DFT-HSE06 run on CsPO2H2 in Pnma, (100) surface, 12.7 Å film finished: computed smallest direct gap = 6.055 eV
HISS run on YScInN3 in Pmmn, (010) surface, 9.4 Å film finished: computed smallest direct gap = 3.135 eV
N12-SX run on (010)-oriented monoclinic AlGa2P2Sb surface in No. 8, 4.0 Å film finished: computed smallest direct gap = 2.549 eV
DFT-r2SCAN run on PbTe2 in Pa-3, (001) surface, 11.4 Å film finished: computed smallest direct gap = 0.667 eV